In4AlAs5 [I-4m2], on the lattice of In4AlP5
functional: HSE06
theoretical band gap: 1.4 eV

TiSi4C5 [I-4]
functional: PET-OMAD-S (machine-learned potential)
stiffness matrix element C44: 133.3 GPa
polycrystalline Poisson's ratio ν (Hill average): 0.271
longitudinal sound speed in the polycrystalline material: 10.09 km/s
polycrystalline transverse sound velocity: 5.654 km/s
elastic Debye temperature θD: 844.8 K

Y2AgAuTe [P-6m2], at 1.5 GPa
functional: HISS
volume per atom: 26 Å3/atom

BaCuSn3 [I4mm]
functional: PBEsol
incompressibility: 56 GPa